Calculated properties

We ran r2SCAN with HSE06's shift on Sb22Ge21Te29Se28 glass (remark: a learned potential made the glass) and found that its refractive index at 1550 nm is 4.103. We ran r2SCAN+rVV10 on amorphous Ge20Sb10Te40Se30 (remark: a learned potential made the glass) and found that its density is 5.091 g/cm³, its Young's modulus is 18.3 GPa, its mean coordination is 2.56, its mean bond length is 2.604 Å and its formation energy is -0.0590 eV/atom. When amorphous Al40.5Y36Si18.5Ti5 oxide is calculated with HSE06 (remark: a learned potential made the glass), the theoretical gap with tail states is 4.82 eV. We ran HSE06 on As24Si11.5Se36.8S27.7 glass (remark: a learned potential made the glass) and found that its theoretical gap without tail states is 2.59 eV. When amorphous B57Li35Al8 oxide is calculated with r2SCAN with HSE06's shift (remark: a learned potential made the glass), the theoretical Tauc gap is 7.05 eV and the refractive index at 633 nm is 1.533. We ran r2SCAN on amorphous Y38B31Si31 oxide (remark: a learned potential made the glass) and found that its static dielectric constant is 8.78. When amorphous Si41La30Al29 oxynitride with 20% N is calculated with a learned potential, the density is 4.035 g/cm³, the number density is 72.73 atoms/nm³ and the mean coordination of the cations is 4.985. We ran r2SCAN on amorphous Si50Al29Y21 oxynitride with 12% N (remark: a learned potential made the glass) and found that its static dielectric constant is 8.25.